DFT results

crystal  space group  system  theory  remark  result  lab value
icosahedral boron arsenide (B₆As)  -  -  HSE06@PBE  -  theoretical band gap 3.42 eV  band gap = 3.2 eV
monoclinic Mn₂Ni₂Al₇  C2/m  -  PBEsol+DMFT  -  theoretical band gap 0.00 eV  -
rhombohedral Mn₅Ge  R32  -  MACE-MPA-0 (machine-learned potential)  not the ground state  elastic constant C44 37.67 GPa; Poisson's ratio (Hill average) 0.335; longitudinal speed of sound in a polycrystal 5.081 km/s; transverse speed of sound in a polycrystal 2.533 km/s; elastic Debye temperature 376.5 K  -
FeCoPt  P63/mmc  at 3 GPa  DFT-LDA  -  net moment 1.59 μB/atom  -
monoclinic Cu₂SiSe₃  Cc  biaxially strained by +1.5% in the (010) plane  r2SCAN meta-GGA  -  longest distance from Si to its first shell of neighbours 2.435 Å; strain normal to the (010) plane -1.053 %  -
rhombohedral Fe₂NiB₃  R32  -  HISS  doubtful: a missing or small moment may come from starting with too little spin, or none  volume 7.9 Å³/atom  -
triclinic C₇H₆FN₃O₄S₂  P1  +2.4% equibiaxial strain in (001), other strain components zero  HSE06+D3  -  theoretical smallest direct gap 4.764 eV  -
orthorhombic AuPd₄  Immm  -  r2SCAN meta-GGA  -  energy of formation -0.03 eV/atom  -